Simulation summary

At the PBE0-D3(BJ) level, gaseous S(NEtMe)2 shows a d_S-N (central atom-ligand bond) of 1.671 Å, an IAO atomic charge at the S center of 0.41 e and a Bader partial charge on the S centre of 0.91 e. At the PBE0-D3(BJ) level, gaseous S(NMe2)2 shows a d_S-N (central atom-ligand bond) of 1.671 Å, an IAO atomic charge at the S center of 0.41 e and a Bader partial charge on the S centre of 0.92 e.